First-principles data

Task: estimate the PBEsol result for hexagonal Sn8Co in P-62m.
Answer: lowest optical phonon at the zone centre (negative if imaginary) 44.68 cm⁻¹

Task: estimate the MACE-MPA-0 (machine-learned potential) result for tetragonal Al2Ba3Se6 in I4/mmm.
Answer: lowest optical phonon at the zone centre (negative if imaginary) 35.29 cm⁻¹